DFT results

Formula	Symmetry	Theory	E$_{form}$ [eV/atom]
LaN$_2$OTa	#26	GGA-PBEsol	-2.08